Computed values

Task: estimate the PW91 result for RuIr$_3$Si$_8$ (Cmmm).
Answer: density of electronic states g(E) within roughly 0.4 eV on either side of the Fermi level 0.445 states/eV per atom

Task: estimate the r²SCAN result for a neutral N interstitial in γ-MoC (P-6m2) (36-atom cell).
Answer: density of electronic states g(E) within roughly 0.4 eV on either side of the Fermi level 0.208 states/eV per atom

Task: estimate the PBE result for Hf substituting for Ti in Ti3AlC (Pm-3m) (1 in 24).
Answer: density of electronic states g(E) within roughly 0.4 eV on either side of the Fermi level 0.638 states/eV per atom

Task: estimate the TPSS result for an antimony-for-germanium substitution (Sb$_\text{Ge}$) (next to 1 Ge and 3 Si) in SnGe$_2$Si$_5$ (P3m1) (1 in 8).
Answer: density of electronic states g(E) within roughly 0.4 eV on either side of the Fermi level 0.168 states/eV per atom

Q: What does r²SCAN give for neutral antisite magnesium on the silver sublattice (Mg$_\text{Ag}$) in YAgMg (P31m) (27-atom cell)?
A: The density of electronic states g(E) within roughly 0.4 eV on either side of the Fermi level is 0.824 states/eV per atom.

Q: What does LDA give for a tin-for-bismuth substitution (Sn$_\text{Bi}$) in InCo$_3$BiS$_2$ (R-3m) (1 in 4)?
A: The density of electronic states g(E) within roughly 0.4 eV on either side of the Fermi level is 0.579 states/eV per atom, the degree of spin polarisation around E$_F$ is 1.83 %, the total magnetic moment per cell is 1.996 μB and the largest atomic spin magnetic moment is 0.190 μB.

Task: estimate the PBEsol result for the neutral copper vacancy (V$_\text{Cu}$) in NiCuSi (F-43m) (24-atom cell).
Answer: density of electronic states g(E) within roughly 0.4 eV on either side of the Fermi level 0.455 states/eV per atom

Task: estimate the PBE result for Ta$_2$NbC$_3$ (P-3m1).
Answer: density of electronic states g(E) within roughly 0.4 eV on either side of the Fermi level 0.320 states/eV per atom

Q: What does PBE give for a sheet of Nb4TeS3Se4?
A: The density of electronic states g(E) within roughly 0.4 eV on either side of the Fermi level is 0.511 states/eV per atom.

Task: estimate the rev-vdW-DF2 result for TaSnS$_2$Se$_2$ (P3m1).
Answer: density of electronic states g(E) within roughly 0.4 eV on either side of the Fermi level 0.345 states/eV per atom, shear modulus (VRH average) 24.08 GPa, Young's modulus E in the Hill approximation 59.92 GPa, elastic stiffness coefficient c$_{11}$ 127.5 GPa, elastic stiffness coefficient c$_{12}$ 32.76 GPa and elastic stiffness coefficient c$_{13}$ 13.29 GPa

Task: estimate the GFN1-xTB (tight binding) result for Si$_5$C (P3m1).
Answer: density of electronic states g(E) within roughly 0.4 eV on either side of the Fermi level 0.087 states/eV per atom

Q: What does PBE+D3(BJ) give for Ta$_2$Se$_3$S$_2$ (C2/m)?
A: The density of electronic states g(E) within roughly 0.4 eV on either side of the Fermi level is 0.294 states/eV per atom.

Task: estimate the PBE result for a tantalum-for-niobium substitution (Ta$_\text{Nb}$) in niobium(II) oxide (NbO) (Pm-3m) (1 in 12).
Answer: density of electronic states g(E) within roughly 0.4 eV on either side of the Fermi level 0.397 states/eV per atom

Task: estimate the PBEsol result for a ruthenium-for-iridium substitution (Ru$_\text{Ir}$) in A15 Cr$_3$Ir (12.5% Ru).
Answer: density of electronic states g(E) within roughly 0.4 eV on either side of the Fermi level 1.353 states/eV per atom

Q: What does PBE give for WMo3N2 (Pmm2)?
A: The density of electronic states g(E) within roughly 0.4 eV on either side of the Fermi level is 0.606 states/eV per atom.

Task: estimate the vdW-DF-C09 result for the neutral molybdenum vacancy (V$_\text{Mo}$) (site 2 of 2) in delta-molybdenum mononitride (P6$_3$mc) (32-atom cell).
Answer: density of electronic states g(E) within roughly 0.4 eV on either side of the Fermi level 0.445 states/eV per atom

Task: estimate the LDA result for W$_2$MoVS$_8$ (Pmm2).
Answer: density of electronic states g(E) within roughly 0.4 eV on either side of the Fermi level 0.237 states/eV per atom

Task: estimate the PBE result for neutral antisite copper on the ruthenium sublattice (Cu$_\text{Ru}$) in RuCuAl$_4$ (R-3m) (24-atom cell).
Answer: density of electronic states g(E) within roughly 0.4 eV on either side of the Fermi level 0.401 states/eV per atom

Task: estimate the rSCAN result for an iron-for-cobalt substitution (Fe$_\text{Co}$) in Co$_2$NiSi$_6$ (P-3m1) (25% Fe).
Answer: density of electronic states g(E) within roughly 0.4 eV on either side of the Fermi level 0.292 states/eV per atom

Q: What does PBE give for a neutral Si vacancy (site 1 of 2) in Pd6GeSi2 (P3) (27-atom cell)?
A: The density of electronic states g(E) within roughly 0.4 eV on either side of the Fermi level is 0.358 states/eV per atom.

Q: What does PBEsol give for the neutral germanium vacancy (V$_\text{Ge}$) (site 4 of 7) in PbGe$_7$ (P3m1) (32-atom cell)?
A: The density of electronic states g(E) within roughly 0.4 eV on either side of the Fermi level is 0.244 states/eV per atom.

Task: estimate the PBEsol result for Hf2TiN3 (C2/m).
Answer: density of electronic states g(E) within roughly 0.4 eV on either side of the Fermi level 0.342 states/eV per atom

Task: estimate the LAK result for Hf$_4$ZrN$_5$ (Immm).
Answer: density of electronic states g(E) within roughly 0.4 eV on either side of the Fermi level 0.285 states/eV per atom

Task: estimate the revTPSS result for a tantalum-for-niobium substitution (Ta$_\text{Nb}$) in NbMo$_2$ (Fmmm) (25% Ta).
Answer: density of electronic states g(E) within roughly 0.4 eV on either side of the Fermi level 0.592 states/eV per atom